First-principles data

crystal; symmetry; system; theory; near-Fermi-level density of states (DOS, window half-width ≈ 0.2 eV) [states/eV per atom]
MgRh3In2; Cmmm; (010) surface, 6.7 Å film; r2SCAN meta-GGA; 0.530